Q: What does r²SCAN give for hexagonal Sr₃BiN (space group No. 194)?
A: The crystallographic density Dx is 5.44 g cm⁻³, the E_hull (compound itself excluded from the hull) is 15 meV atom⁻¹ and the energy of cohesion is 3.55 eV/atom.

Q: What does r²SCAN give for rhombohedral Sn₇WO₁₆ (space group No. 148)?
A: The crystallographic density Dx is 7.93 g cm⁻³, the E_hull (compound itself excluded from the hull) is 150 meV atom⁻¹, the energy of cohesion is 4.94 eV/atom and the electronic density of states at the Fermi level N(EF) is 0.11 per eV per atom.

Task: estimate the r²SCAN result for triclinic Cu₂InAlSe₂S₂ (space group No. 1).
Answer: crystallographic density Dx 4.79 g cm⁻³, E_hull (compound itself excluded from the hull) 43 meV atom⁻¹ and energy of cohesion 3.82 eV/atom

Q: What does r2SCAN+D4 give for monoclinic UBr₃F (space group No. 12)?
A: The crystallographic density Dx is 5.42 g cm⁻³ and the E_hull (compound itself excluded from the hull) is 50 meV atom⁻¹.

Q: What does r²SCAN give for monoclinic Sc₁₆Co₂₄Ir₇Ag (space group No. 12)?
A: The crystallographic density Dx is 8.57 g cm⁻³, the E_hull (compound itself excluded from the hull) is 39 meV atom⁻¹, the energy of cohesion is 5.25 eV/atom and the electronic density of states at the Fermi level N(EF) is 0.53 per eV per atom.

Task: estimate the r²SCAN result for orthorhombic Pr₃Cu₄Sn₄ (space group No. 71).
Answer: crystallographic density Dx 7.83 g cm⁻³, E_hull (compound itself excluded from the hull) -16 meV atom⁻¹ and electronic density of states at the Fermi level N(EF) 0.21 per eV per atom

Q: What does r²SCAN give for rhombohedral Ba₂MnRuO₆ (space group No. 166)?
A: The crystallographic density Dx is 6.54 g cm⁻³, the E_hull (compound itself excluded from the hull) is 6 meV atom⁻¹ and the energy of cohesion is 5.39 eV/atom.

Q: What does r2SCAN+rVV10 give for tetragonal La₃CrN₅ (space group No. 140)?
A: The crystallographic density Dx is 6.80 g cm⁻³, the E_hull (compound itself excluded from the hull) is -15 meV atom⁻¹ and the energy of cohesion is 5.96 eV/atom.

Q: What does vdW-DF3-opt2 give for chalcopyrite MgSnAs₂?
A: The crystallographic density Dx is 4.35 g cm⁻³ and the E_hull (compound itself excluded from the hull) is 6 meV atom⁻¹.

Q: What does r2SCAN+rVV10 give for triclinic AgCd₃GaS₅ (space group No. 1)?
A: The crystallographic density Dx is 4.77 g cm⁻³, the E_hull (compound itself excluded from the hull) is 7 meV atom⁻¹ and the energy of cohesion is 3.27 eV/atom.

Task: estimate the r²SCAN result for tetragonal HfZr₄C₄ (space group No. 87).
Answer: crystallographic density Dx 7.54 g cm⁻³, E_hull (compound itself excluded from the hull) 36 meV atom⁻¹, energy of cohesion 7.56 eV/atom and electronic density of states at the Fermi level N(EF) 0.24 per eV per atom

When LaIn3S6 (orthorhombic, Pbam) is measured, the density is 4.1 g/cm³ (directly measured density).
Task: estimate the r²SCAN result for LaIn3S6 (space group P21/m).
Answer: crystallographic density Dx 4.96 g cm⁻³, E_hull (compound itself excluded from the hull) 31 meV atom⁻¹ and energy of cohesion 4.05 eV/atom

As measured, ThCr2Si2 (ThCr2Si2 type, I4/mmm) has a density of 7.53 g/cm³ (X-ray density, X-ray diffraction).
Task: estimate the r²SCAN result for ThCr2Si2 (space group I4/mmm) (no spin).
Answer: crystallographic density Dx 7.81 g cm⁻³, energy of cohesion 4.70 eV/atom and electronic density of states at the Fermi level N(EF) 1.227 per eV per atom

Task: estimate the r²SCAN result for orthorhombic Zr₂CoNi (space group No. 38).
Answer: crystallographic density Dx 7.60 g cm⁻³, E_hull (compound itself excluded from the hull) 49 meV atom⁻¹, energy of cohesion 5.51 eV/atom and electronic density of states at the Fermi level N(EF) 0.79 per eV per atom

Q: What does r²SCAN give for orthorhombic Y₁₆Hf₈ON₂₃ (space group No. 71) (no spin)?
A: The crystallographic density Dx is 8.23 g cm⁻³, the energy of cohesion is 6.79 eV/atom and the electronic density of states at the Fermi level N(EF) is 0.192 per eV per atom.

Q: What does r2SCAN+rVV10 give for tetragonal Cu₂InAlTe₄ (space group No. 82)?
A: The crystallographic density Dx is 5.70 g cm⁻³, the E_hull (compound itself excluded from the hull) is 2 meV atom⁻¹ and the energy of cohesion is 3.45 eV/atom.